Computed values

| formula | space group | theory | remark | calculated band gap [eV] |
|---|---|---|---|---|
| intermetallic Ru₂Os₄Ir | P6₃/mmc, No. 194 | DFT-r2SCAN | - | 0.00 |
| bismuth vanadium tungsten oxide (BiVWO₆) | Pna2₁, No. 33 | r2SCAN+U | - | 1.11 |
| CrCaKO₄F | C2/c, No. 15 | DFT-HSE06 | - | 4.46 |
| Ti₃GeO₈ | Cmmm, No. 65 | r2SCANh | - | 2.88 |
| hafnium tantalum antimonide (HfTa₂Sb) | Cmcm, No. 63 | r2SCAN+rVV10 | - | 0.00 |
| thallium palladium selenide (Tl₂PdSe₂) | Pm3̄m, No. 221 | DFT-HSE06 | - | 0.23 |
| intermetallic PdPbBi | I4mm, No. 107 | DFT-r2SCAN | - | 0.00 |
| copper oxide (CuO) | P2/m, No. 10 | r2SCAN+U | - | 1.01 |
| thulium gold antimonide (Tm₃Au₃Sb₄) | I4̄3d, No. 220 | DFT-HSE06 | 4f levels left out | 0.97 |
| tantalum niobium selenide (TaNbSe₆) | Pm, No. 6 | rev-vdW-DF2 | - | 0.00 |
| Sr₅Ge₂N₆ | C2/c, No. 15 | DFT-HSE06 | - | 2.52 |
| CsGe8H | P21/m | DFT-r2SCAN | - | 0.40 |
| gadolinium bismuth oxide (Gd₃BiO₃) | C2/m, No. 12 | DFT-HSE06 | - | 0.82 |
| cadmium iridium oxide (CdIr₂O₄) | Fd3̄m, No. 227 | DFT-HSE06 | - | 1.40 |
| intermetallic HgGa₂Al₂ | R3̄m, No. 166 | r2SCAN+rVV10 | - | 0.00 |
| NdSb₅O₁₂ | R3̄m, No. 166 | DFT-HSE06 | 4f levels left out | 4.66 |